Simulation summary

crystal & symmetry & system & method & Huang-Rhys factor of the defect & acceptor emission bandwidth at RT [eV] \\
\hline
In$_4$GeS$_4$ & Pa$\bar{3}$, no. 205 & cadmium substituting for indium (Cd$_{\mathrm{In}}$) & the study of a defect (r2SCAN, along one configuration coordinate) & 15.3 & 0.33 \\
CaGeN$_2$ & Pbca, no. 61 & sodium substituting for calcium (Na$_{\mathrm{Ca}}$) & the study of a defect (r2SCAN, along one configuration coordinate) & 10.0 & 0.491 \\
Be2SnSiAs4 & I-4 & Ge on As's site & the study of a defect (r2SCAN, along one configuration coordinate) & 2.9 & 0.24 \\
strontium peroxide & I4/mmm, no. 139 & nitrogen substituting for oxygen (N$_{\mathrm{O}}$) & the study of a defect (r2SCAN, along one configuration coordinate) & 15.6 & 0.822 \\